Q: What does hybrid DFT (HSE06) give for the (010) face of NaLiZnSe₂ (space group C2/m, No. 12) (4.0 Å film)?
A: The calculated minimum direct band gap is 3.379 eV.

Task: estimate the DFT (r2SCAN) result for an Oᵢ× center in SrIn₅ (space group P6/mmm, No. 191) (36-atom cell, Sr-rich) (remark: doubtful).
Answer: E_form -2.88 eV